DFT results

crystal; space group; system; functional; remark; work function [eV]; experiment
Fe1 Ni1; R-3m; (11-20) facet, 7.4 Å thick film; GGA-PBE; -; 4.24; -
Lu1 S6 V1; Pm; sheet, 1-layer-thick film; vdW-DF-cx; doubtful; 4.77; -
Mo1 W2; Fmmm; (010) facet, 6.7 Å thick film; LDA; -; 4.81; -
Cs2 Pt3 S2 Se2; Fmm2; (110) facet, 11.2 Å thick film; r²SCAN; -; 3.96; -
Co1 Ti1; Pm-3m; (110) facet, 12.5 Å thick film; GGA-PBE; doubtful; 3.97; -
Pd1 Si1; P2_13; (001) facet, 7.2 Å thick film; GGA-PBEsol; -; 4.66; -
hexagonal VSi2; -; (0001) facet, 8.5 Å thick film; r²SCAN; -; 4.09; VSi2 (P6222): work function 3.2 eV (298 K)
HfPtS2Te2; Pm; sheet, 1 layer; PBE+D3(BJ); doubtful; 4.48; -
Ge1 Si1 Ta1; Fdd2; (010) facet, 10.9 Å thick film; LDA; -; 4.59; -
body-centered cubic Sr; -; (001) facet, 11.7 Å thick film; LDA; -; 2.63; Sr (fcc, Fm-3m): work function 2.74 eV (photoelectric)
Cr1 Mo2 N4 W1; P-3m1; (11-20) facet, 7.0 Å thick film; LDA; doubtful; 4.61; -
InSbTe3; R3m; sheet, 2 layers; LDA; doubtful; 4.57; -
B2 ScRu; Pm-3m; (110) facet, 9.1 Å thick film; GGA-PBEsol; -; 3.65; -
Mn1 Ni1 O2; P4/mmm; (110) facet, 6.5 Å thick film; LDA; not the ground state; 4.01; -
Au1 Pd1 Sn8; C222; (010) facet, 5.8 Å thick film; r²SCAN; -; 4.24; -
Al1 Co1 Cu1 Ti1; P4mm; (110) facet, 9.9 Å thick film; r2SCAN+rVV10; -; 4.42; -
Cd1 Mg3; -; (111) film, ~8 Å thick, outermost Cd replaced by Bi; rSCAN; -; 3.90; -
Se1 Sn3 Te2; P-3m1; (11-20) facet, 6.7 Å thick film; GGA-PBEsol; -; 4.14; -
C2 Mo1 Ti1; R-3m; (11-20) facet, 4.5 Å thick film; WC; -; 4.08; -
Pt2Al3; P-3m1; (10-10) surface, 14.6 Å film; GGA-PBEsol; -; 4.69; -
rock-salt NbC; Fm-3m; (001) surface, 13.3 Å film; GGA-PBEsol; -; 3.79; NbC (Fm-3m): work function 3.8 eV
Ta3Ge5Si; C2; (001) surface, 6.8 Å film; GGA-PBE; -; 4.33; -
Ti4InC2Sb; P-6m2; (11-20) surface, 6.4 Å film; GGA-PBE; -; 3.78; -
Ge2 La1 Ni2; I4/mmm; (100) facet, 6.2 Å thick film; LDA; -; 4.07; -
Ca1 Mn1 Si1; P4/nmm; (100) facet, 9.8 Å thick film; LDA; -; 3.44; -
Ga3 Ti1; Pm-3m; (111) facet, 9.1 Å thick film; r²SCAN; -; 4.33; -
C1 O1 Ti2; R-3m; (11-20) facet, 4.5 Å thick film; GGA-PBEsol; -; 3.44; -
Ti2AgCu; P4mm; (110) surface, 4.5 Å film; LDA; -; 4.44; -
Cu3 Sn1; P6_3/mmc; (0001) facet, 4.2 Å thick film; LDA; doubtful: the k-mesh, or the interpolation on it, may be too coarse; 4.68; -
C2 Hf1 Ta1; P4/mmm; (110) facet, 4.5 Å thick film; LDA; -; 3.31; -
Pt2GeSi; -; (010) film, about 12 Å thick (on the ordered crystal's own axes), with Pb for the outermost Ge; GGA-PBE; -; 4.07; -
Hf2 S1 Se2 Te1; -; sheet; GGA-PBEsol; -; 4.91; -